| formula | system | method | remark | result |
|---|---|---|---|---|
| interstitial O at the coincidence interface of Si-terminated CoSi2(111) with N-terminated wurtzite AlN(000-1) | interfacial solute density of one atom per 1.10 nm², 9:13 surface cells in coincidence at 13.9°, AlN side strained by 0.7% and 0.7% | r2SCAN | not checked against measurements; an idealized interface, with no sites tried inside the AlN; a lower, rearranged form isn't counted; may not be fully relaxed | segregation energy from an interstitial site in bulk CoSi2 (negative if bound) (most stable site) -2.17 eV |
| interstitial N at the coincidence interface of Si-terminated CoSi2(111) with Ta-terminated WC-type TaN(0001) | most stable interstitial site, one solute atom per 0.86 nm², matched at 7:12 surface cells, rotated by 10.9°, TaN strained by -2.2% and -2.2% | r2SCAN | not checked against measurements; an idealized interface, with no sites tried inside the TaN | segregation energy from an interstitial site in bulk CoSi2 (negative if bound) -2.54 eV |
| interstitial O at the Σ9 (221)[1-10] symmetric tilt grain boundary in fluorite CoSi2 | Γ = 1/1.27 atoms/nm² | PBEsol | not checked against measurements | segregation energy from an interstitial site in bulk CoSi2 (negative if bound) (most stable site) -1.23 eV |